Calculated properties

lead zinc selenide Pb₂ZnSe₃ (P-3m1) by DFT-PBEsol => calculated Eg 0.00 eV
GaYBN3 (P3m1) by DFT-PBE => conduction-band effective mass 0.23 m0
CdSiSeTe₂, two-dimensional structure by PBE+SOC (remark: doubtful) => WF 4.63 eV
wurtzite boron nitride, uniaxial strain ∥ [11-20]: -1% by DFT-PBEsol => strain energy per atom 1.769 meV per atom, uniaxial stress σ (positive in tension) -9.398 GPa